Compound; Symmetry; Functional; Mean atomic volume [Å3/atom]
MgCo4Ga3; P4/mmm; rVV10; 12